{"formula": "amorphous InGaZnO4 (cooled at 3 K/ps)", "case": "Zn atom (bonded to 4 O; 3.76 Å from the defect) at interstitial H (charge +1; as a hydroxyl; nearest metals Zn at 2.4 Å, Zn at 2.5 Å, In at 2.7 Å, Ga at 2.7 Å and Zn at 2.8 Å)", "xc": "LAK on r2SCAN geometries", "remark": "such values missed their lab check; a learned potential made the glass; includes a lasting rearrangement of the glass", "quadrupole coupling C_Q of ⁶⁷Zn [MHz]": -9.9}
{"formula": "amorphous In-Zn-O with In:Zn = 1:1", "case": "Zn atom (bonded to 4 O; 3.83 Å from the defect) at an O vacancy (charge 0; the missing O was bonded to 3 In and 1 Zn; nearest metals Zn at 1.9 Å, In at 2.1 Å, In at 2.2 Å, In at 2.7 Å and Zn at 3.3 Å)", "xc": "LAK on r2SCAN geometries", "remark": "such values missed their lab check; a learned potential made the glass; the structure isn't a minimum in HSE06; it may ionize in a larger cell", "quadrupole coupling C_Q of ⁶⁷Zn [MHz]": 29.5}